Simulation summary

RPBE//rev-vdW-DF2 run on CH2 adsorbed on Ni-terminated δ-Ni2Si(100) (axes b < a < c) (remark: the same calculation in rev-vdW-DF2 missed its lab check) finished: formation energy relative to CH4(g) and H2(g) = 1.38 eV
DD-PBE0 run on O-site F dopant in amorphous InGaZnO (In/Ga/Zn = 1/1/4), site mean, E_F set to the CBM, μ values = ½E(F2) and ½E(O2) (remark: a learned potential made the glass; not checked against measurements; some of its traps are shallow in r2SCAN, and may ionise in a larger cell) finished: formation energy at charge -1 = 0.34 eV
optB88-vdW//rev-vdW-DF2 run on IrH_ads on iridium (111) (remark: the same calculation in rev-vdW-DF2 missed its lab check) finished: reaction energy for formation from Ir(s) and H2(g) = 1.21 eV
DD-PBE0 run on substitutional chlorine impurity (Cl_O) in amorphous InGaZnO4 prepared by melt quenching at 3 K/ps, on O site, pre-defect bond distances to Zn/In/In = 1.99/2.03/2.05 Å, E_C − E_F = 0, w.r.t. ½Cl2 and ½O2 (remark: a learned potential made the glass; not checked against measurements; one site in one model) finished: formation energy at charge +1 = 1.70 eV
rev-vdW-DF2 run on CH3C(CH)CHC(CH3)CH2O adsorbed on Ru(10-11) (remark: this method missed its lab check) finished: formation energy E_f with respect to gaseous CH4, H2O and H2 = 4.31 eV
r2SCAN+rVV10//rev-vdW-DF2 run on Rh(CH2CHCH2)(CH2CHCH)_ads on rhodium (111) (remark: the same calculation in rev-vdW-DF2 missed its lab check; the slab's lower magnetic state isn't used) finished: E_form (ref. Rh(s), CH4(g), H2(g)) = 5.28 eV
r2SCAN+rVV10//rev-vdW-DF2 run on CCC_ads on molybdenum (111) (remark: the same calculation in rev-vdW-DF2 missed its lab check; some starts fell apart, so it may be short-lived) finished: formation energy relative to CH4(g) and H2(g) = 4.14 eV
optB88-vdW//rev-vdW-DF2 run on CH3N(CH3)CH2CH(CH2)O adsorbed on Al-terminated θ-CuAl2(001) (remark: the same calculation in rev-vdW-DF2 missed its lab check; the surface itself rearranges) finished: reaction energy of formation from gaseous CH4, H2O, NH3 and H2 = 2.16 eV
HSE06 run on an O vacancy holding one H in amorphous In-Ga-Zn oxide (In:Ga:Zn = 10:1:1), mean over 6 sites with 4 In around the site, Fermi level at the conduction band minimum, against ½O2 and ½H2 (remark: a learned potential made the glass; not checked against measurements) finished: formation energy at charge +1 = 2.68 eV
optB88-vdW//rev-vdW-DF2 run on CH2CHCH bound to the silicon-terminated (10-11) face of hexagonal-phase MoSi2 (remark: the same calculation in rev-vdW-DF2 missed its lab check) finished: formation energy relative to CH4(g) and H2(g) = 2.39 eV
r2SCAN run on interstitial Cl in amorphous In-Ga-Zn oxide (In:Ga:Zn = 4:1:1), at a site where it rests at charge -1 as a chloride ion, with Cl bonded to Ga at 2.57 Å, Zn at 2.72 Å, Zn at 2.82 Å, In at 2.82 Å, Fermi level at the conduction band minimum, against ½Cl2 (remark: a learned potential made the glass; not checked against measurements; one site in one model) finished: formation energy at charge -1 = -0.85 eV
RPBE//rev-vdW-DF2 run on surface-bound CH3N(CH3)CH2CNCH3 on silicon-terminated CoSi2(111) (remark: the same calculation in rev-vdW-DF2 missed its lab check) finished: formation energy E_f with respect to gaseous CH4, NH3 and H2 = 6.70 eV